1. HfTeS (space group P2/m), temperature: 600, doping: 20: r2SCAN n-type Fermi surface complexity factor N_v*K* at 10²⁰ cm⁻³ and 600 K 1.6, p-type Fermi surface complexity factor N_v*K* at 10²⁰ cm⁻³ and 600 K 0.7, dual-sign Seebeck coefficient at 600 K 46 uV/K